DFT results

Calculations on Mo(CO)6 adsorbed on W(110)-(2×1)-O (0.5 ML, threefold hollow sites) (lateral cell area: 1.13 nm²) with r2SCAN+rVV10 (remark: not checked against measurements; a bond of the adsorbed molecule is much longer than in the gas) yield a molecular adsorption energy, E(surface + molecule) − E(surface) − E(molecule) of -1.11 eV.
With r2SCAN+rVV10, we obtain for (ethylcyclopentadienyl)(pyrrolyl)ruthenium adsorbed on a full inhibitor layer of butanethiol (bound by BuSH → C4H9S* + ½ H2; 5.6 per nm²) on bare TiN(100) surface (lateral cell area: 1.78 nm²) (remark: not checked against measurements; its electronic state is in doubt; the reference layer relaxed to a lower form) a molecular adsorption energy, E(surface + molecule) − E(surface) − E(molecule) of -0.44 eV.
Calculations on H2O adsorbed on a full inhibitor layer of trimethoxy(phenyl)silane (bound by SiPh(OMe)3 + H* → SiC8H11O2* + CH4O; 2.5 per nm²) on amorphous HfO2 with 6.7 OH per nm² (1.19 nm² cell) with ωB97M-V//r2SCAN+rVV10 (remark: r2SCAN+rVV10 missed its lab check on layers' densities and losses; one patch of a glass that a learned potential made) yield a molecular adsorption energy, E(surface + molecule) − E(surface) − E(molecule) of -0.82 eV.
With RPBE//r2SCAN+rVV10, we obtain for MoF6 adsorbed on H-covered Ru(0001) (1 ML, fcc sites) (lateral cell area: 1.01 nm²) (remark: not checked against measurements; a structure isn't fully relaxed) a molecular adsorption energy, E(surface + molecule) − E(surface) − E(molecule) of 0.03 eV.
Calculations on (tert-butylimido)tris(dimethylamido)tantalum adsorbed on bare Cu(111) (1.48 nm² cell) with RPBE//r2SCAN+rVV10 (remark: not checked against measurements) yield a molecular adsorption energy, E(surface + molecule) − E(surface) − E(molecule) of 1.54 eV.
With ωB97M-V//r2SCAN+rVV10, we obtain for H2O adsorbed on a full inhibitor layer of (dimethylamino)dimethyl(octyl)silane (bound by SiMe2(nOct)(NMe2) + H* → SiC10H23* + C2H7N; 2.8 per nm²) on a-SiO<sub>2</sub> (4.1 OH/nm²) (lateral cell area: 1.45 nm²) (remark: r2SCAN+rVV10 missed its lab check on layers' densities and losses; one patch of a glass that a learned potential made; the reference surface relaxed to a lower form; the slab has a lower form) a molecular adsorption energy, E(surface + molecule) − E(surface) − E(molecule) of -0.39 eV.
With r2SCAN+rVV10, we obtain for H2 adsorbed on β-Si3N4(0001) with 6.0 OH and 6.0 NH per nm², carrying the product of O-H* + Ru(dmpd)2 → O-Ru(dmpd)* + Hdmpd (1.50 nm² cell) (remark: not checked against measurements; the precursor's own reaction is doubtful; the slab has a lower form) a molecular adsorption energy, E(surface + molecule) − E(surface) − E(molecule) of -0.30 eV.
With rev-vdW-DF2//r2SCAN+rVV10, we obtain for MoF6 adsorbed on a full inhibitor layer of butanal (bound by butanal → C4H7O* + ½ H2; 5.9 per nm²), less one molecule per cell, on bare Mo(110) (1.54 nm² cell) (remark: not checked against measurements; it binds more strongly between the inhibitors; the adsorbed precursor is ionized, so this holds only at about one per cell) a molecular adsorption energy, E(surface + molecule) − E(surface) − E(molecule) of -1.41 eV.